First-principles data

## orthorhombic heptachromium tricarbide
BEEF-vdW results
magnetic moment per atom: 0.00 Bohr magnetons per atom